| Formula | Space group | Theory | Result |
|---|---|---|---|
| In2Ba3Te6 | C2/c, monoclinic | r2SCAN+rVV10 | Ba 5p orbital occupancy per atom 6.0; DOS-weighted average of E − E_VBM over occupied Ba 5p states -13.19 eV; In 5s orbital occupancy per atom 1.1; DOS-weighted average of E − E_VBM over occupied In 5s states -5.88 eV; In 5p orbital occupancy per atom 1.9; Te 5s orbital occupancy per atom 1.8 |
| NiTl2O4 | Ima2, orthorhombic | r2SCAN+U | electric field gradient Vzz at Ni -4.86 ×10²¹ V/m²; ηQ(Ni) 0.05; absolute value of the nuclear quadrupole coupling constant of nickel 19.0 MHz; position of the highest-frequency peak in the nickel NQR spectrum 9.53 MHz |
| Zr2CrNa2Se6 | C2/m, monoclinic | DFT-r2SCAN | energy offset ΔE to the next same-spin valence band 1.16 eV |
| La2IrCu3Sn4 | P-4m2 | DFT-r2SCAN | electric field gradient Vzz at La -2.89 ×10²¹ V/m²; ηQ(La) 0.06; absolute value of the nuclear quadrupole coupling constant of lanthanum 14.4 MHz; position of the highest-frequency peak in the lanthanum NQR spectrum 3.08 MHz |
| Ti2Co2Sn | R-3m | DFT-r2SCAN | interband imaginary permittivity ε″ at 3 eV 17; interband imaginary permittivity ε″ at 5 eV 9.2 |
| PtV8Ta3 | R3m, rhombohedral | DFT-r2SCAN | Ta 5d orbital occupancy per atom 4.0; occupied Ta 5d band centre relative to EF -1.90 eV; V 3d orbital occupancy per atom 4.0; occupied V 3d band centre relative to EF -1.60 eV; Pt 5d orbital occupancy per atom 8.8; occupied Pt 5d band centre relative to EF -4.14 eV |
| CsCl-type PtHf | - | DFT-r2SCAN | Hf 5d orbital occupancy per atom 2.9; occupied Hf 5d band centre relative to EF -3.39 eV; Pt 5d orbital occupancy per atom 8.9; occupied Pt 5d band centre relative to EF -4.20 eV |
| Rb2CO3 | P21/c | r2SCAN + spin-orbit coupling | SOC-induced valence-band spin splitting 0.00 meV; α (VB spin splitting) 0.00 eV Å; energy separation of the spin-split conduction bands 0.00 meV; conduction-band spin-splitting coefficient α 0.00 eV Å |
| Cu3Ca2Si | P63/mmc, hexagonal | DFT-r2SCAN | shear modulus 43.0 GPa; Young's modulus (Y) 109 GPa; Poisson's ratio 0.26; density ρ 4.87 g/cc; bulk modulus of elasticity 76.6 GPa; universal anisotropy index (5G_V/GR + KV/KR − 6) 0.17 |
| Cu5PdSc6 | Cmmm, orthorhombic | DFT-r2SCAN | interband imaginary permittivity ε″ at 0.5 eV 80; interband imaginary permittivity ε″ at 0.75 eV 28; interband imaginary permittivity ε″ at 1 eV 13; interband imaginary permittivity ε″ at 1.25 eV 7.1; interband imaginary permittivity ε″ at 1.5 eV 6.1; interband imaginary permittivity ε″ at 2 eV 6.3 |
| Ga4Au3CuCa2 | P-4m2, tetragonal | DFT-r2SCAN | density of states at the Fermi level 0.40 per eV per atom |
| Nb2TaB2 | P4/mbm, tetragonal | DFT-r2SCAN | bulk modulus B0 255 GPa |
| BeCaB2O5 | P21/c, monoclinic | DFT-HSE06 | calculated band gap 7.61 eV |
| CsAg2RuBr8 | P-1 | r2SCAN+rVV10 | dNN(Ru–Br) 2.46 angstrom; dNN(Ag–Br) 2.56 angstrom; dNN(Cs–Br) 3.65 angstrom |
| SrNbNiAs2 | I-4m2 | DFT-r2SCAN | density of states at the Fermi level 0.69 per eV per atom |
| NpCaRbCl6 | P-31c, trigonal | r2SCAN+rVV10 | formation energy from the elements -2.53 eV atom⁻¹ |
| GaNi2LaGe | P4/nmm, tetragonal | DFT-r2SCAN | ρ × λ (worst axis) 19.1 ×10⁻¹⁶ Ω m² |
| PuSeI | Pmmn | r2SCAN+rVV10 | mean Bader basin volume V_Bader of Pu 22.2 Å³; mean Bader basin volume V_Bader of Se 36.6 Å³; mean Bader basin volume V_Bader of I 51.5 Å³ |
| AgLa2NaSe4 | P2/m, monoclinic | DFT-HSE06 | calculated smallest direct gap 2.78 eV; calculated band gap in the presence of spin-orbit coupling 2.43 eV |
| AgCoSrGe | P4/nmm, tetragonal | DFT-r2SCAN | formation energy from the elements -0.26 eV atom⁻¹ |
| C4H6ClN3O5 | Pca21, orthorhombic | DFT-HSE06 | calculated band gap 4.74 eV |
| ZnAgRu | P4/nmm, tetragonal | DFT-r2SCAN | interband imaginary permittivity ε″ at 0.5 eV 18; interband imaginary permittivity ε″ at 0.75 eV 29; interband imaginary permittivity ε″ at 1 eV 44; interband imaginary permittivity ε″ at 1.25 eV 52; interband imaginary permittivity ε″ at 1.5 eV 47; interband imaginary permittivity ε″ at 2 eV 28 |
| RhGaZn3O6 | R3m, rhombohedral | DFT-r2SCAN | slope of Eg versus pressure 16.8 meV/GPa; calculated volume deformation potential of the band gap aV -3.09 eV; calculated logarithmic volume derivative of the minimum direct bandgap -2.95 eV; bulk modulus of elasticity 184 GPa |
| Cu2Pt5Pd5 | C2/m, monoclinic | DFT-r2SCAN | dNN(Pd–Cu) 2.70 angstrom; dNN(Pd–Pt) 2.71 angstrom; dNN(Pt–Cu) 2.71 angstrom |